First-principles data

Within HSE06+D3, a sheet of ZrSnSSe3 (Pm) (1 layer) (remark: doubtful) is found to have an E_vac − E_CBM of 5.07 eV.
The point defect Bi_Te× (3-fold site) in a sheet of Bi₂Sb₂Se₃Te₃ (20 atoms/cell) was studied in TASK (remark: doubtful), where its E_vac − E_CBM equals 4.71 eV.
The point defect V_O× in a sheet of ScOBr (24 atoms/cell) was studied in DFT-r2SCAN, where its E_vac − E_CBM equals 4.00 eV.
The (100) surface of InGa4As2Sb3 (I-4m2) (4.3 Å film) was studied in TM, where its E_vac − E_CBM equals 4.03 eV.
A (001) film of CeTeCl (approx. thickness 8 Å, Se instead of the outermost Te) was studied in DFT-HSE06 (remark: doubtful), where its E_vac − E_CBM equals 4.18 eV.
The (11-20) surface of NaCd4P3 (R-3m) (8.6 Å film) was studied in sX-LDA, where its E_vac − E_CBM equals 4.27 eV.
the YSeF (100) surface (P4/nmm) (11.5 Å thick film) was studied in r²SCAN+D3(BJ)-ATM, where its E_vac − E_CBM equals 3.55 eV.
the KLiCu₂Cl₄ (001) surface (I222) (8.0 Å thick film) was studied in rev-vdW-DF2 (remark: doubtful: the result may owe much to the strain of another method's geometry), where its E_vac − E_CBM equals 3.23 eV.
The (010) surface of Cd5STe4 (Cm) (4.5 Å film) was studied in DFT-PBEsol, where its E_vac − E_CBM equals 3.46 eV.
the InAl₃PAs₃ (11-20) surface (P3m1) (6.1 Å thick film) was studied in DFT (LDA), where its E_vac − E_CBM equals 4.53 eV.
the In₃Al₂Sb₅ (11-20) surface (R3m) (6.8 Å thick film) was studied in TASK, where its E_vac − E_CBM equals 4.15 eV.
Within DFT-r2SCAN, a sheet of VPt2SSe5 (Cm) (2 layers) (remark: doubtful) is found to have an E_vac − E_CBM of 5.16 eV.